{"formula": "monoclinic ordered Ga2.5Al1.5N3P", "sg": "Cm, #8", "case": "Sn_P defect (next to 3 Al and 1 Ga), 1 out of 4", "xc": "PBEsol", "density of electronic states g(E) within roughly 0.4 eV on either side of the Fermi level [states/eV per atom]": 0.056}
{"formula": "Nb2W2Mo3", "sg": "C2/m", "case": "(100) surface, 14.9 Å film", "xc": "r2SCAN", "density of electronic states g(E) within roughly 0.2 eV on either side of the Fermi level [states/eV per atom]": 0.646}
{"formula": "Hf2ZrNi2Si3", "sg": "C2/m", "case": "Pd substituting for Ni (site 1 of 2), 1 in 12", "xc": "PBEsol", "density of electronic states g(E) within roughly 0.4 eV on either side of the Fermi level [states/eV per atom]": 0.530}
{"formula": "monoclinic ScNbO4(110) surface", "sg": "C2/c, #15", "case": "9.0 Å thin film", "xc": "LDA", "remark": "doubtful: it includes the strain energy of another functional's geometry", "specific surface energy [J/m^2]": 1.1}
{"formula": "D022 VAl3", "case": "Ge_V defect, 1 out of 9", "xc": "vdW-DF2", "density of electronic states g(E) within roughly 0.4 eV on either side of the Fermi level [states/eV per atom]": 0.476}
{"formula": "rhombohedral ordered SnGe0.5Si1.5N4", "sg": "R3m, #160", "case": "In_Sn defect (6-fold site), 1 out of 4", "xc": "PBEsol", "remark": "doubtful: the moment doesn't fit the electron count, so bands are partly filled on this k-mesh", "net spin magnetisation per cell [μB]": 0.885, "highest spin moment of any atom [μB]": 0.108}
{"formula": "trigonal Sr3Fe2CoO9", "sg": "P-3m1, #164", "case": "La_Sr defect (site 1 of 2), 1 out of 9", "xc": "WC", "density of electronic states g(E) within roughly 0.4 eV on either side of the Fermi level [states/eV per atom]": 0.324, "electron spin polarization in an energy window around EF [%]": -47.40, "net spin magnetisation per cell [μB]": 27.89, "highest spin moment of any atom [μB]": 2.779}
{"formula": "tetragonal Ni2HfGe2(100) surface", "sg": "I4/mmm, #139", "case": "3.8 Å thin film", "xc": "HSE06", "calculated bandgap energy [eV]": 0.0}
{"formula": "tetragonal HfPdCu(110) surface", "sg": "P4/mmm, #123", "case": "9.5 Å thin film", "xc": "HSE06", "calculated bandgap energy [eV]": 0.0}
{"formula": "HfMoN", "sg": "P4/nmm", "case": "(100) surface, 9.5 Å film", "xc": "HSE06", "WF [eV]": 3.4}
{"formula": "rhombohedral MgScPd4Sn2(11-20) surface", "sg": "R-3m, #166", "case": "11.4 Å thin film", "xc": "r2SCAN", "calculated bandgap energy [eV]": 0.0}
{"formula": "triclinic ZrTiMoO6", "sg": "P1, #1", "xc": "HSE06", "magnetic moment [Bohr magnetons per atom]": 0.2}